Calculated properties

PbSn4S5 (I4/mmm) (-2% uniaxial strain along [001]) was studied in DFT (PBEsol), where its volume equals 23.7 Å³/atom.
monoclinic WNb2VO8 (Pm) ([100] axis strained uniaxially by +1.5%) was studied in DFT (PBEsol) (remark: doubtful), where its net magnetic moment equals 0.14 μB/atom.